Compound & Space group & Case & Functional & Remark & Result \\
\hline
Sb4Se3Te3 & C2/m & (010) surface, 8.3 Å film & revPBE & - & E$_{vac}$ − E$_{CBM}$ 3.86 eV \\
rhombohedral Bi2 Mg1 Sn1 & R3m & neutral Cu interstitial, 28-atom cell & PBE+D3(BJ) & - & near-Fermi-level density of states (DOS, window half-width ≈ 0.4 eV) 0.223 states/eV per atom \\
AgAlTe2 & R-3m & (11-20) surface, 4.1 Å film & r2SCAN meta-GGA & - & VBM depth below vacuum 5.83 eV \\
monoclinic Al1 Cu1 O6 Si2 & C2/c & - & B3LYP & - & calculated maximum gap around the Fermi energy 4.709 eV; calculated HOMO-LUMO gap 4.709 eV \\
monoclinic Bi4 Ge1 Se8 Sn1 & Cm & - & r²SCAN+D3(BJ) & - & calculated smallest direct gap 0.183 eV \\
tetragonal Ba2 S4 Zr1(100) & I4/mmm & 12.3 Å film & DFT-LDA & doubtful: it includes the strain energy of another functional's geometry & surface energy γ 0.57 J/m2 \\
fcc Ir & Fm-3m & - & r²SCAN+rVV10 & - & near-Fermi-level density of states (DOS, window half-width ≈ 0.4 eV) 0.874 states/eV per atom \\
WMoS4 & P-6m2 & Nb substituting for W, 1 in 4 & PBE+D3(BJ) & - & substitution energy E$_{sub}$ -0.67 eV \\